Calculated properties

formula & case & theory & average Ag–N(amine) bond length [Å] & mean bond length ⟨Ag–OH⟩ [Å] & number of H-bonds donated to outer-shell waters & number of HOH···solute hydrogen bonds from the outer waters \\
\hline
aqueous-phase [Ag(C₂H₈N₂)(OH)] & T-shaped, singlet, ligand bound by 2 amine N; ligand, in any protonation state: ethylenediamine & B3LYP-D4/C-PCM with 12 explicit outer waters & 2.373 & 2.160 & 3 & 2 \\